Simulation summary

1. InGaZnO4 in a low-density amorphous state at 5.53 g/cm³, O atom (neighbours Ga at 1.81 Å (which has 4 O), In at 2.09 Å (5 O), In at 2.15 Å (5 O), Zn at 2.37 Å (5 O)), defect-free quenched configuration #8: r2SCAN ΔSCF (remark: not checked against measurements; a learned potential made the glass) core-level O 1s binding-energy shift (relative to its element's mean in the defect-free film) 0.09 eV